## non-crystalline In2O3, In atom (bonded to 6 O at 2.04 to 2.34 Å), pristine, quenched model 3
HSE06 on r²SCAN geometries results
remark: such values missed their lab check, which had only other elements; a learned potential made the glass
C_Q (e²qQ/h) of ¹¹⁵In: -250 MHz

## non-crystalline Al2O3 with 7.2 surface OH groups per square nanometer, reaction [C2H5O]* + Mo(NtBu)2(NMe2)2 → NMe2* + [C2H5O]Mo(NtBu)2(NMe2) (Mo(NtBu)2(NMe2)2 = bis(tert-butylimido)bis(dimethylamido)molybdenum) at a full inhibitor layer of ethanol (bound by EtOH + OH* → C2H5O* + H2O; 5.4 per nm²), less one molecule per cell,, A = 1.11 nm² per cell
ωB97M-V//r²SCAN+rVV10 results
remark: not checked against measurements; crowded by its periodic images; from a constrained structure, not a true saddle; one patch of a glass that a learned potential made; the constraint may raise the top; the slab has a lower form
barrier height measured from the adsorbed state: 1.77 eV

## elementary step cyclo[C(CH2CH2)CHCHCHCH]* + O* -> cyclo[C(CHCH2)CHCHCHCH]* + OH* on the Ru(10-11) surface
r²SCAN+rVV10//rev-vdW-DF2 results
remark: not checked against measurements
surface reaction energy ΔE, each adsorbate in its own cell: -0.22 eV

## the gas-phase dissociative ionization e⁻ + ZnH(NH2) → ZnH⁺ + NH2 + 2 e⁻
CCSD(T)//ωB97X-D3(BJ) results
remark: not checked against measurements
thermochemical onset at 0 K: 11.55 eV

## monoclinic hafnium(IV) oxide (P21/c, monoclinic), oxygen monovacancy adjacent to a nitrogen atom occupying an oxygen lattice site (V_O–N_O), 0 charge state, spin-1/2, at O sites with 4 and 3 Hf neighbors at average distances of 2.20 and 2.08 Å respectively, near-C1 symmetry
PBEsol on HSE06 geometries results
total spin population on the Hf atoms: 0.65 electrons
total spin population on the N atoms: 0.06 electrons
total spin population on the O atoms: 0.29 electrons

## gallium monophosphide, phosphorus monovacancy (V_P), charge +2, spin 1/2, about C3v symmetry, nucleus: Ga with 4 P at 2.35 to 2.40 Å, 6.84 Å from the atom with the most spin, mean of 3 alike
r²SCAN on HSE06 geometries results
remark: this charge is never the stable one; rough, as it's sensitive to the k-mesh; the isotropic part lacks core polarization; in a test radical the isotropic part was over 25% off the all-electron value
gallium-69 contact hyperfine constant: 6.85 MHz
Ga-69 dipolar hyperfine constant A_dip (A∥ = A_iso + 2A_dip): 1.38 MHz

## gaseous Ta(NEtMe)2, name: bis(ethylmethylamido)tantalum
binary-encounter-Bethe (BEB) theory on Hartree-Fock orbitals with an ωB97M-V threshold results
remark: not checked against measurements; Hartree-Fock's electronic state may differ from DFT's
electron-impact ionisation rate coefficient for Maxwellian electrons at kT = 2 eV: 2.5e-15 m³/s
electron-impact ionisation rate coefficient for Maxwellian electrons at kT = 3 eV: 1.1e-14 m³/s
electron-impact ionisation rate coefficient for Maxwellian electrons at kT = 5 eV: 5e-14 m³/s
electron-impact ionisation rate coefficient for Maxwellian electrons at kT = 10 eV: 2.1e-13 m³/s

## the aqueous cleavage of the Si-N bond of SiH-NH at a corner of the cage Si4(NH)6, whose other corners bear H (a cluster model of silicon nitride) by HF, 3 further explicit waters, etchant at 1 mol/L, associative path
B3LYP-D4/C-PCM results
remark: this method missed its lab check; ωB97M-V's Si-N barriers are far below those from measured etch rates
Gibbs energy change at 25 °C on going from the structure at the foot of the ωB97M-V barrier to the one at its top: 14.3 kJ mol⁻¹

## interstitial H in a W(001)/orthorhombic Hf0.5Zr0.5O2/W(001) stack, depth in electrode 3.0 Å (from interface 1), sheet density 7.5×10¹³ cm⁻²
LAK results
remark: one site in one model; only its sign was checked against measurements
electron barrier shift (positive for an increase in effective work function): 0.00 eV

## gas-phase electron-impact dissociative ionization e + SiH(OH)2 → Si(OH)2⁺ + H + 2e
CCSD(T)//ωB97X-D3(BJ) results
remark: not checked against measurements
thermochemical onset at 0 K: 10.84 eV

## potassium–tin neutral-atom pair in isolation, lowest electronic state found, relative to the separated-atom limit
scalar-relativistic r²SCAN results
remark: not checked against measurements
pair potential V(r) at r = 0.25 Å: 9861.6 eV
pair potential V(r) at r = 0.3 Å: 6545.4 eV
pair potential V(r) at r = 0.35 Å: 4415.6 eV
pair potential V(r) at r = 0.4 Å: 3102.2 eV
pair potential V(r) at r = 0.45 Å: 2254.0 eV
pair potential V(r) at r = 0.5 Å: 1686.1 eV

## oxygen vacancy in amorphous In–Ga–O (In:Ga = 1:5), independent structural model 5 with 180 atoms
hybrid DFT (HSE06) results
remark: a learned potential made the glass; not checked against measurements; the RPA puts such levels lower in energy; corrected for the glass's own relaxation
E_CBM − ε(+2/0), each charge state in its own ground-state site: 0.21 eV